Computed values

Within rev-vdW-DF2, an adatom of Cl on free-standing monolayer InSe (remark: the same atoms are lower as another defect; such values missed their lab check) is found to have a (0/-) acceptor level above the valence band of 1.07 eV, a (0/-) acceptor level below the conduction band of 0.39 eV and a charge-state transition energy E(0/-1) on the absolute vacuum scale of -5.09 eV.
Within DD-r²SCAN, an Os_{Zr} center in monoclinic ZrO2 (net spin 3 μB at charge +1 and 2 μB at charge 0) is found to have a (+/0) donor level above the valence band of 3.13 eV and a (+/0) donor level below the conduction band of 2.88 eV.
Within G₀W₀@r²SCAN + r²SCAN relaxation energies, an Al_{i} center in periclase (MgO) (remark: a lower state may be missing; the host's gap may be too narrow; not converged with the cell's size; not checked against measurements) is found to have a (2+/+) double donor level above the valence band of 5.56 eV.
A Ni_{i} center in wurtzite CdSe (space group P63mc) was studied in HSE06 (remark: a lower state may be missing; spin-orbit coupling matters here, and is left out; less sure for a partly filled d or f shell; a charge may not be stable; this method missed its lab check), where its (2+/+) double donor level above the valence band equals 0.16 eV and its (2+/+) double donor level below the conduction band equals 1.42 eV.
Within r²SCAN+rVV10+SOC, Cu adatom on free-standing monolayer black phosphorus (remark: such values missed their lab check) is found to have a (+/0) donor level above the valence band of 0.50 eV, a (+/0) donor level below the conduction band of 0.53 eV, a charge-state transition energy E(+1/0) on the absolute vacuum scale of -4.70 eV, a (0/-) acceptor level above the valence band of 1.09 eV, a (0/-) acceptor level below the conduction band of -0.06 eV and a charge-state transition energy E(0/-1) on the absolute vacuum scale of -4.11 eV.
A Ru_{Be} center in wurtzite BeO (space group P63mc) was studied in G₀W₀@r²SCAN + r²SCAN relaxation energies (remark: less sure for a partly filled d or f shell; an unsure finite-size correction; the host's gap may be too narrow; not converged with the cell's size; not checked against measurements), where its (2+/+) double donor level above the valence band equals 3.19 eV and its (3-/4-) transition level above the valence band equals 9.78 eV.
Y substituting for Se in free-standing monolayer 2H-MoSe2 was studied in rev-vdW-DF2 (remark: such values missed their lab check), where its (+/0) donor level above the valence band equals 0.21 eV, its (+/0) donor level below the conduction band equals 1.29 eV, its charge-state transition energy E(+1/0) on the absolute vacuum scale equals -5.33 eV, its (0/-) acceptor level above the valence band equals 1.15 eV, its (0/-) acceptor level below the conduction band equals 0.35 eV and its charge-state transition energy E(0/-1) on the absolute vacuum scale equals -4.39 eV.
an interstitial metal atom, Cu, in organosilicate low-k dielectric (SiCOH) with [CH3]/[Si] = 2/3 (mean over cells' lowest sites) was studied in r²SCAN+rVV10 on r²SCAN geometries (remark: not checked against measurements; the glass is a bond-switching model), where its (+/-) transition level above the valence band equals 4.11 eV.